DFT results

| Formula | Space group | System | Method | Remark | Result | experiment |
|---|---|---|---|---|---|---|
| Si3Ge5 | P-43m | - | PET-MAD-S 1.6 (machine-learned potential) | - | bulk elastic modulus 75 GPa | - |
| CoPt | P2/m | (001) surface, 6.5 Å film | r2SCAN meta-GGA | - | near-Fermi-level density of states (DOS, window half-width ≈ 0.2 eV) 0.935 states/eV per atom; spin polarization near the Fermi level -67.66 %; maximum spin magnetic moment on a single atom 2.108 μ_B | - |
| Hf3AsPS3 | P-6 | - | revPBE | - | V/N 20.4 A^3/atom | - |
| SnGe3 | #31 | neutral Ge monovacancy (site 5 of 6), supercell size: 32 atoms, chemical potential limit: Sn-rich | DFT (PBEsol) | doubtful: it includes the strain energy of another functional's geometry | E_form 1.15 eV | - |
| zinc-blende CdO(110) | - | d_slab = 3.6 Å | DFT (PBE) | - | surface energy γ 0.61 J m-2 | CdO (Fm-3m): mean surface energy 0.5 J/m² (rough surface enthalpy from heat of dissolution of powder, heat of solution calorimetry) |
| RhCd2 | #123 | neutral Rh antisite on the Cd site, -0.8% biaxial (001) strain, 24-atom supercell, Cd-rich conditions | DFT (PBEsol) | - | E_form 2.10 eV | - |
| 1T-PtSe2 | P-3m1 | sheet, 1 layer | SevenNet-l3i5 (machine-learned potential) | doubtful: it includes the strain energy of another functional's geometry | heat of formation -0.39 eV atom⁻¹ | - |
| SnGeO4 | P2/c | Cl substituting for O (next to 1 Ge and 2 Sn), 1 in 16 | MACE-MPA-0+D3(BJ) (machine-learned potential) | - | substitutional energy 3.41 eV | - |
| CoAlO3(0001) | #148 | d_slab = 12.9 Å | PET-OMat-S (machine-learned potential) | - | surface energy γ 1.52 J m-2 | - |
| TaTiC2 | #123 | - | revPBE | - | calculated band gap 0.00 eV | - |
| Zn10S6Te3Se | #1 | - | PET-OMat-S+D3(BJ) (machine-learned potential) | - | G_VRH 29.02 GPa; Young's modulus (Voigt–Reuss–Hill average) 75.64 GPa; highest phonon frequency at q = 0 for the cell used in the calculation 318.1 cm⁻¹; E_mix (ref. Zn5S3Se2 and Zn5S3Te2, both C2) 3.360 meV atom⁻¹ | - |
| WMoSe3Te | #156 | P at the Te position, 1-in-4 replacement | HSE06 hybrid DFT | doubtful | net magnetic moment of the simulation cell (spin only) 0.500 μ_B; maximum spin magnetic moment on a single atom 0.092 μ_B | - |